the RPA on the spins' coupling (on r2SCAN+U's orbitals) predicts that ureyite (NaCrSi₂O₆) (remark: too small to rank the orders) has an energy of antiparallel relative to parallel spins in the random phase approximation of 0.0 meV per magnetic atom. the RPA on the spins' coupling (on r2SCAN+U's orbitals) gives FeVMoO₇ (iron vanadium molybdenum oxide) in P1̄ an energy of antiparallel relative to parallel spins in the random phase approximation of -6 meV per magnetic atom. the RPA on the spins' coupling (on r2SCAN+U's orbitals) predicts that NiTiTeO6 in P-31c has an energy of antiparallel relative to parallel spins in the random phase approximation of -3 meV per magnetic atom. the RPA on the spins' coupling (on r2SCAN+U's orbitals) gives wolframite-type MnMoO₄ an energy of antiparallel relative to parallel spins in the random phase approximation of -14 meV per magnetic atom.